When the lead lanthanum niobium oxide Pb₂LaNbO₆ (space group #25) is calculated with rev-vdW-DF2, the conduction-band effective mass is 0.41 m_e.